Calculations on AgScTiS₄ [Imma, No. 74] with r²SCAN+rVV10 yield a ΔH_f of -1.47 eV/atom.
Calculations on Sr₂Rh₅B₄ [Fmmm, No. 69] with r2SCAN yield a ΔH_f of -0.64 eV/atom.
Calculations on rhombohedral BiAlO₃ [R3c, No. 161] with r2SCAN yield a ΔH_f of -2.26 eV/atom.
Calculations on CoBe₃Al₂ [P6₃/mmc, No. 194] with r2SCAN yield a ΔH_f of -0.23 eV/atom.
Calculations on Rb₃SbTe₄ [P1, No. 1] with r²SCAN+rVV10 yield a ΔH_f of -0.79 eV/atom.
Calculations on leiteite ZnAs₂O₄ with r²SCAN+D4 yield a ΔH_f of -1.43 eV/atom.
With r2SCAN, we obtain for Ca₃Ga₂N₄ [C2/c, No. 15] a ΔH_f of -0.93 eV/atom.
Calculations on CaNd₈S₉F₈ [P4/nmm, No. 129] with r2SCAN yield a ΔH_f of -3.28 eV/atom.
Calculations on LiBiO₃ [C2/m, No. 12] with r²SCAN+rVV10 yield a ΔH_f of -1.36 eV/atom.
With r²SCAN+rVV10, we obtain for Ag₂ZnCl₄ [Fd3̄m, No. 227] a ΔH_f of -0.98 eV/atom.
Calculations on Th₇Rh₃ [P6₃mc, No. 186] with r2SCAN yield a ΔH_f of -0.61 eV/atom. When it is measured, the formation enthalpy is -757.3 kJ/mol (hexagonal, 298 K).
Calculations on Ga₂Al₃Ge₃Te₄ [R3̄m, No. 166] with r²SCAN+rVV10 yield a ΔH_f of -0.28 eV/atom.
Calculations on grossite (CaAl₄O₇) with PBEsol yield a ΔH_f of -3.08 eV/atom. In experiments on it, the formation enthalpy is -3994 kJ/mol (298 K).
Calculations on GdRhSi₃ [I4mm, No. 107] with r2SCAN yield a ΔH_f of -0.80 eV/atom.
Calculations on CaAuSn [F4̄3m, No. 216] with r2SCAN yield a ΔH_f of -0.71 eV/atom.
Calculations on B₄O₅S [P1, No. 1] with r²SCAN+rVV10 yield a ΔH_f of -2.15 eV/atom.
Calculations on Li₂PbO₃ [C2/m, No. 12] with r²SCAN+rVV10 yield a ΔH_f of -1.62 eV/atom.
Calculations on PbInBr₃ [Cmcm, No. 63] with r²SCAN+rVV10 yield a ΔH_f of -0.91 eV/atom.
With r2SCAN, we obtain for PbCu2SiS4 [I-42m] a ΔH_f of -0.55 eV/atom.
With r2SCAN, we obtain for Zr8N5 [P-4m2] a ΔH_f of -1.52 eV/atom.
Calculations on alpha-SnO [P4/nmm] with r²SCAN+rVV10 yield a ΔH_f of -1.43 eV/atom. Experiment gives it a formation enthalpy of -285.8 kJ/mol (298 K).
Calculations on YNi4Ga2 [P42/mnm] with r2SCAN yield a ΔH_f of -0.44 eV/atom.
With r²SCAN+rVV10, we obtain for BaThAu₄ [P6/mmm, No. 191] a ΔH_f of -0.75 eV/atom.
With r2SCAN, we obtain for ZrTa₃C₄ [Cmmm, No. 65] a ΔH_f of -0.79 eV/atom.
Calculations on LiAl3B2O8 [P21/c] with r2SCAN yield a ΔH_f of -2.98 eV/atom.
With r2SCAN, we obtain for BaIr₃Al₃ [P4/nmm, No. 129] (spin polarisation off) a ΔH_f of -0.85 eV/atom.
Calculations on K₂Pd₃Ge [R3̄m, No. 166] with r2SCAN yield a ΔH_f of -0.24 eV/atom.
With r²SCAN+U, we obtain for SrNiO3 [C2/m] a ΔH_f of -1.86 eV/atom.
With r²SCAN+rVV10, we obtain for Ra₃In₂O₅I₂ [I4/mmm, No. 139] a ΔH_f of -2.25 eV/atom.
Calculations on FeN [P6₃mc, No. 186] with r2SCAN yield a ΔH_f of -0.12 eV/atom.
Calculations on CsAgCrO₅ [P2₁/m, No. 11] with r²SCAN+U yield a ΔH_f of -1.32 eV/atom.
Calculations on orthorhombic perovskite CsCaI₃ with r2SCAN yield a ΔH_f of -1.85 eV/atom.